Simulation summary

| formula | space group | system | functional | remark | result | lab value |
|---|---|---|---|---|---|---|
| Hf₃SnO₈ | Amm2, no. 38 | - | DFT-PBEsol | - | calculated smallest direct gap 3.038 eV | - |
| wurtzite AlSb | P63mc | - | GW (G0W0@PBE) | - | calculated band gap 1.63 eV | AlSb (F-43m): band gap = 1.63 eV (300 K, bulk) |
| RbNaF₂ | R3̄m, no. 166 | fixed CsNaF₂ cell | DFT-PBE | - | calculated smallest direct gap 5.126 eV | - |
| ZnSnO₃ | R3̄, no. 148 | fixed ZnGeO₃ cell | rigid-ion Morse (force field) | - | bulk modulus 325 GPa | - |
| vacancy-ordered double perovskite Cs₂SnCl₆ | - | - | DFT-PBEsol | - | Poisson's ratio (Hill average) 0.266; longitudinal speed of sound in a polycrystal 2.315 km/s; transverse speed of sound in a polycrystal 1.307 km/s; elastic Debye temperature 138.1 K | - |
| Ga₃AlN₄ | Cm, no. 8 | -1% equibiaxial strain in (001) | PET-OMat-S (machine-learned potential) | - | energy relative to the unstrained cell 2.552 meV/atom; mean in-plane stress, positive in tension -3.627 GPa | - |
| SnZnSSe | P6̄m2, no. 187 | - | PET-OMat-S (machine-learned potential) | doubtful: it includes the strain energy of another functional's geometry | formation energy -0.37 eV per atom | - |
| GeSi₅C₅Sn | P3m1, no. 156 | (0001)-plane biaxial strain: +1%, cell clamped out of plane | PET-OMat-S (machine-learned potential) | - | energy relative to the unstrained cell 2.574 meV/atom; mean in-plane stress, positive in tension 3.196 GPa | - |